DFT results

When Pd2Si (P-62m) is calculated with r²SCAN + Boltzmann transport with electron-phonon scattering (remark: this method missed its lab check on Hall coefficients for a constant mean free path; the phonons aren't converged), the ordinary Hall coefficient for B ∥ a and ω_cτ ≪ 1 at 295 K (R_H < 0 for electrons) is 0.910 ×10⁻¹⁰ m³/C, the ordinary weak-field Hall coefficient at 295 K with the field along the c axis (negative for electron-like carriers) is -7.70 ×10⁻¹⁰ m³/C, the directionally averaged low-field Hall coefficient R_0 at T = 295 K is -1.96 ×10⁻¹⁰ m³/C and the lattice-scattering-limited Hall mobility at 295 K based on averages over directions is 8.9 cm²/(V s).
When InPdSr (Pnma) (r2SCAN-optimized geometry with lattice parameters b < a < c) is calculated with r²SCAN + Boltzmann transport with a constant relaxation time (remark: this method missed its lab check on Hall coefficients for a constant mean free path; so anisotropic that a polycrystal's value can lie far from the mean), the ordinary Hall coefficient for B ∥ a and ω_cτ ≪ 1 at 295 K (R_H < 0 for electrons) is 2.90 ×10⁻¹⁰ m³/C, the ordinary R_H at 295 K (H ∥ b, low-field limit, negative if electron-like) is -0.973 ×10⁻¹⁰ m³/C, the ordinary weak-field Hall coefficient at 295 K with the field along the c axis (negative for electron-like carriers) is 2.20 ×10⁻¹⁰ m³/C and the directionally averaged low-field Hall coefficient R_0 at T = 295 K is 1.38 ×10⁻¹⁰ m³/C.
We ran LAK + Boltzmann transport with a constant mean free path on Pt2LuSi (Pnma) (r²SCAN geometry, cell setting with c < b < a) (remark: the same calculation in r2SCAN missed its lab check) and found that its ordinary Hall coefficient for B ∥ a and ω_cτ ≪ 1 at 295 K (R_H < 0 for electrons) is -2.23 ×10⁻¹⁰ m³/C, its ordinary R_H at 295 K (H ∥ b, low-field limit, negative if electron-like) is -6.07 ×10⁻¹⁰ m³/C, its ordinary weak-field Hall coefficient at 295 K with the field along the c axis (negative for electron-like carriers) is -1.35 ×10⁻¹⁰ m³/C and its directionally averaged low-field Hall coefficient R_0 at T = 295 K is -3.22 ×10⁻¹⁰ m³/C.
We ran r²SCAN + Boltzmann transport with a constant relaxation time on Rh3LuC (Pm-3m) (r²SCAN geometry) (remark: this method missed its lab check on Hall coefficients for a constant mean free path; the mean Hall coefficient's sign depends on the scattering that is assumed) and found that its ordinary R_H at 295 K (low-field limit, negative if electron-like) is 73.6 ×10⁻¹⁰ m³/C.
We ran HSE06 + Boltzmann transport with a constant relaxation time on Hg11K3 (Immm) (structure optimized with r2SCAN, axes chosen so that c > b > a) (remark: the same calculation in r2SCAN missed its lab check on Hall coefficients for a constant mean free path; the mean Hall coefficient's sign depends on the scattering that is assumed) and found that its ordinary Hall coefficient for B ∥ a and ω_cτ ≪ 1 at 295 K (R_H < 0 for electrons) is -6.22 ×10⁻¹⁰ m³/C, its ordinary R_H at 295 K (H ∥ b, low-field limit, negative if electron-like) is 1.47 ×10⁻¹⁰ m³/C, its ordinary weak-field Hall coefficient at 295 K with the field along the c axis (negative for electron-like carriers) is 0.636 ×10⁻¹⁰ m³/C and its directionally averaged low-field Hall coefficient R_0 at T = 295 K is -1.37 ×10⁻¹⁰ m³/C.
We ran PBEsol + Boltzmann transport with a constant mean free path on Hf5Ge3 (P63/mcm) (r²SCAN geometry) (remark: the same calculation in r2SCAN missed its lab check) and found that its ordinary Hall coefficient for B ∥ a and ω_cτ ≪ 1 at 295 K (R_H < 0 for electrons) is -2.11 ×10⁻¹⁰ m³/C, its ordinary weak-field Hall coefficient at 295 K with the field along the c axis (negative for electron-like carriers) is 3.66 ×10⁻¹⁰ m³/C and its directionally averaged low-field Hall coefficient R_0 at T = 295 K is -0.190 ×10⁻¹⁰ m³/C.
We ran r²SCAN + Boltzmann transport with a constant mean free path on HfGa2-type Al2Ti (r²SCAN geometry) (remark: this method missed its lab check; the bands' parts of the mean Hall coefficient nearly cancel, so unequal scattering could change even its sign; so anisotropic that a polycrystal's value can lie far from the mean) and found that its ordinary Hall coefficient for B ∥ a and ω_cτ ≪ 1 at 295 K (R_H < 0 for electrons) is -1.14 ×10⁻¹⁰ m³/C, its ordinary weak-field Hall coefficient at 295 K with the field along the c axis (negative for electron-like carriers) is -2.32 ×10⁻¹⁰ m³/C and its directionally averaged low-field Hall coefficient R_0 at T = 295 K is -1.53 ×10⁻¹⁰ m³/C.
When Pt2MgCa2 (Immm) (structure optimized with r2SCAN, axes chosen so that c > b > a) is calculated with PBEsol + Boltzmann transport with a constant mean free path (remark: the same calculation in r2SCAN missed its lab check; a component's sign depends on the scattering that is assumed), the ordinary Hall coefficient for B ∥ a and ω_cτ ≪ 1 at 295 K (R_H < 0 for electrons) is 0.584 ×10⁻¹⁰ m³/C, the ordinary R_H at 295 K (H ∥ b, low-field limit, negative if electron-like) is -0.664 ×10⁻¹⁰ m³/C, the ordinary weak-field Hall coefficient at 295 K with the field along the c axis (negative for electron-like carriers) is -0.388 ×10⁻¹⁰ m³/C and the directionally averaged low-field Hall coefficient R_0 at T = 295 K is -0.156 ×10⁻¹⁰ m³/C.
We ran PBEsol + Boltzmann transport with a constant relaxation time on YCoIn5 (P4/mmm) (r2SCAN structure) (remark: the same calculation in r2SCAN missed its lab check on Hall coefficients for a constant mean free path) and found that its ordinary Hall coefficient for B ∥ a and ω_cτ ≪ 1 at 295 K (R_H < 0 for electrons) is 1.99 ×10⁻¹⁰ m³/C, its ordinary weak-field Hall coefficient at 295 K with the field along the c axis (negative for electron-like carriers) is -3.25 ×10⁻¹⁰ m³/C and its directionally averaged low-field Hall coefficient R_0 at T = 295 K is 0.242 ×10⁻¹⁰ m³/C.
When RuZr5Sb3 (P63/mcm) (r²SCAN geometry) is calculated with LAK + Boltzmann transport with a constant mean free path (remark: the same calculation in r2SCAN missed its lab check; the mean Hall coefficient's sign depends on the scattering that is assumed), the ordinary Hall coefficient for B ∥ a and ω_cτ ≪ 1 at 295 K (R_H < 0 for electrons) is 3.78 ×10⁻¹⁰ m³/C, the ordinary weak-field Hall coefficient at 295 K with the field along the c axis (negative for electron-like carriers) is -3.39 ×10⁻¹⁰ m³/C and the directionally averaged low-field Hall coefficient R_0 at T = 295 K is 1.39 ×10⁻¹⁰ m³/C.
When RuHfSi (Ima2) (geometry optimized at the r²SCAN level, axis convention c < a < b) is calculated with r²SCAN + Boltzmann transport with a constant relaxation time (remark: this method missed its lab check on Hall coefficients for a constant mean free path; so anisotropic that a polycrystal's value can lie far from the mean), the ordinary Hall coefficient for B ∥ a and ω_cτ ≪ 1 at 295 K (R_H < 0 for electrons) is 6.91 ×10⁻¹⁰ m³/C, the ordinary R_H at 295 K (H ∥ b, low-field limit, negative if electron-like) is 4.05 ×10⁻¹⁰ m³/C, the ordinary weak-field Hall coefficient at 295 K with the field along the c axis (negative for electron-like carriers) is -3.31 ×10⁻¹⁰ m³/C and the directionally averaged low-field Hall coefficient R_0 at T = 295 K is 2.55 ×10⁻¹⁰ m³/C.
We ran r²SCAN + Boltzmann transport with a constant relaxation time on LuHCl (R-3m) (r²SCAN geometry) (remark: this method missed its lab check on Hall coefficients for a constant mean free path; without dispersion, so weakly bound layers or chains may lie too far apart; a component's sign depends on the scattering that is assumed; so anisotropic that a polycrystal's value can lie far from the mean; numerically unsure, as it hardly conducts in one direction) and found that its ordinary Hall coefficient for B ∥ a and ω_cτ ≪ 1 at 295 K (R_H < 0 for electrons) is -38.7 ×10⁻¹⁰ m³/C, its ordinary weak-field Hall coefficient at 295 K with the field along the c axis (negative for electron-like carriers) is 49.5 ×10⁻¹⁰ m³/C and its directionally averaged low-field Hall coefficient R_0 at T = 295 K is -9.31 ×10⁻¹⁰ m³/C.